Simulation summary

Q: What does PBEsol give for K₄AgAuBiSb (Cm, No. 8)?
A: The mass density is 4.891 g/cc, the average nearest-neighbor distance ⟨dNN⟩ is 3.122 Å, the lattice parameter a is 8.093 Å, the unit cell dimension b is 10.52 Å, the cell length c is 6.317 Å and the lattice angle β of the conventional cell is 90.56 °.

Task: estimate the PBE result for ordered Sn₀.₃₇₅Si₀.₆₂₅ (Pm, No. 6).
Answer: mass density 4.032 g/cc, average nearest-neighbor distance ⟨dNN⟩ 2.488 Å, lattice parameter a 7.298 Å, unit cell dimension b 4.084 Å, cell length c 13.72 Å and lattice angle β of the conventional cell 90.06 °

Q: What does PBEsol give for In2NSb (R3m)?
A: The mass density is 6.455 g/cc, the average nearest-neighbor distance ⟨dNN⟩ is 2.343 Å, the lattice parameter a is 3.881 Å, the cell length c is 21.62 Å and the ⟨d⟩ from the Sb site to its 4 NNs is 2.810 Å.

In the lab, BaZrO3 (Pm-3m) shows a density of 6.232 g/cm³ (perovskite type, X-ray cell volume) and a = 4.193 Å (cubic perovskite).
Task: estimate the PBE result for cubic BaZrO₃ (Pm3̄m, No. 221) (input structure in space group P4mm).
Answer: mass density 6.042 g/cc, average nearest-neighbor distance ⟨dNN⟩ 2.293 Å, lattice parameter a 4.236 Å and minimum nearest-neighbour distance for Zr 2.118 Å

Q: What does PBE give for CaFe₂ZrO₆ (R3, No. 146)?
A: The mass density is 4.968 g/cc, the average nearest-neighbor distance ⟨dNN⟩ is 2.004 Å, the lattice parameter a is 5.458 Å, the cell length c is 13.17 Å and the ⟨d⟩ from the Ca site to its 3 NNs is 2.261 Å.

Task: estimate the PBEsol result for ordered In₀.₂₅Al₀.₇₅N (C2/m, No. 12).
Answer: mass density 4.728 g/cc, average nearest-neighbor distance ⟨dNN⟩ 1.925 Å, lattice parameter a 10.64 Å, unit cell dimension b 3.394 Å, cell length c 10.58 Å and lattice angle β of the conventional cell 112.3 °

Q: What does LDA give for Sc₃LaN (Pm3̄m, No. 221)?
A: The mass density is 5.104 g/cc, the average nearest-neighbor distance ⟨dNN⟩ is 2.459 Å, the lattice parameter a is 4.541 Å and the ⟨d⟩ from the La site to its 12 NNs is 3.211 Å.

Task: estimate the r2SCAN result for ordered Sn₀.₁₂₅Si₀.₃₇₅Ge₀.₅ (Cm, No. 8) (ordered Cm structure with 46% unlike-atom pairs).
Answer: mass density 4.463 g/cc, average nearest-neighbor distance ⟨dNN⟩ 2.426 Å, lattice parameter a 13.23 Å, unit cell dimension b 8.001 Å, cell length c 9.577 Å and lattice angle β of the conventional cell 133.6 °

Q: What does PBEsol give for Li₄Co₃NiO₈ (R3̄m, No. 166)?
A: The mass density is 5.089 g/cc, the average nearest-neighbor distance ⟨dNN⟩ is 1.953 Å, the lattice parameter a is 5.651 Å, the cell length c is 13.85 Å and the ⟨d⟩ from the Co site to its 6 NNs is 1.907 Å.

Task: estimate the PBEsol result for AlB2N2As (Cm).
Answer: mass density 2.728 g/cc, average nearest-neighbor distance ⟨dNN⟩ 1.624 Å, lattice parameter a 9.728 Å, unit cell dimension b 2.567 Å, cell length c 7.906 Å and lattice angle β of the conventional cell 110.9 °

Q: What does rev-vdW-DF2 give for CrTaTe₄ (P2/m, No. 10)?
A: The mass density is 7.737 g/cc, the average nearest-neighbor distance ⟨dNN⟩ is 2.726 Å, the lattice parameter a is 6.423 Å, the unit cell dimension b is 3.730 Å, the cell length c is 6.658 Å and the lattice angle β of the conventional cell is 90.11 °.

Task: estimate the PBEsol result for PbGe₂WO₈ (Cmm2, No. 35).
Answer: mass density 7.996 g/cc, average nearest-neighbor distance ⟨dNN⟩ 1.945 Å, lattice parameter a 6.438 Å, unit cell dimension b 6.730 Å, cell length c 6.369 Å and ⟨d⟩ from the Pb site to its 6 NNs 2.254 Å

Q: What does PBEsol give for Na₂Pt (P6₃/mmc, No. 194) (remark: doubtful)?
A: The mass density is 6.486 g/cc.

Task: estimate the r2SCAN result for MgCdHfGeO₆ (R3, No. 146).
Answer: mass density 7.289 g/cc, average nearest-neighbor distance ⟨dNN⟩ 1.966 Å, lattice parameter a 5.232 Å, cell length c 13.95 Å and ⟨d⟩ from the Hf site to its 6 NNs 2.084 Å

Q: What does PBE give for ZrSiSe4 (Cmmm)?
A: The mass density is 5.013 g/cc, the average nearest-neighbor distance ⟨dNN⟩ is 2.528 Å, the lattice parameter a is 8.740 Å, the unit cell dimension b is 8.947 Å, the cell length c is 3.687 Å and the average first-shell bond length around the Se site is 2.498 Å.

Task: estimate the PBEsol result for Al₃Sn (I4/mmm, No. 139).
Answer: mass density 4.350 g/cc, average nearest-neighbor distance ⟨dNN⟩ 2.978 Å, lattice parameter a 4.301 Å, cell length c 8.239 Å and ⟨d⟩ from the Al site to its 12 NNs 2.999 Å